{"formula": "LiSiON", "sg": "P3m1", "xc": "r2SCAN meta-GGA", "energy of formation [eV per atom]": -1.9}
{"formula": "K₂CdSnS₄", "sg": "#5", "xc": "r2SCAN meta-GGA", "energy of formation [eV per atom]": -1.0}
{"formula": "NH₃F", "sg": "#166", "xc": "rev-vdW-DF2", "energy of formation [eV per atom]": -0.8}
{"formula": "ScHf₂S₄", "sg": "#38", "xc": "r2SCAN meta-GGA", "energy of formation [eV per atom]": -1.8}
{"formula": "AuI", "sg": "#138", "measured": "formation enthalpy = 0.2 kcal/mol (298 K)", "xc": "r2SCAN+rVV10", "energy of formation [eV per atom]": 0.0}
{"formula": "SrTa₄O₁₁", "sg": "#182", "xc": "r2SCAN meta-GGA", "energy of formation [eV per atom]": -3.2}
{"formula": "PaPtP", "sg": "#194", "xc": "DFT (PBE)", "energy of formation [eV per atom]": -1.1}
{"formula": "KCaH₃", "sg": "#221", "xc": "r2SCAN+rVV10", "energy of formation [eV per atom]": -0.5}
{"formula": "CsHg(CO3)F", "sg": "P-6", "xc": "r2SCAN meta-GGA", "energy of formation [eV per atom]": -1.6}
{"formula": "Y2InTe6", "sg": "I4/mmm", "xc": "vdW-DF-cx", "energy of formation [eV per atom]": -0.8}
{"formula": "Y3Ge5", "sg": "P-62c", "xc": "r2SCAN meta-GGA", "energy of formation [eV per atom]": -0.8}
{"formula": "CaGa₂Br₅Cl", "sg": "#62", "xc": "r2SCAN+rVV10", "energy of formation [eV per atom]": -1.4}
{"formula": "CsTiF₅", "sg": "#83", "xc": "r2SCAN meta-GGA", "energy of formation [eV per atom]": -3.6}
{"formula": "CaAl₂Sb₂", "sg": "#166", "xc": "r2SCAN+rVV10", "energy of formation [eV per atom]": -0.5}
{"formula": "Cs2PdCl5", "sg": "I4/mmm", "xc": "r2SCAN+rVV10", "energy of formation [eV per atom]": -1.6}
{"formula": "Sc₂Cr₄InGa", "sg": "#166", "xc": "r2SCAN+rVV10", "energy of formation [eV per atom]": -0.2}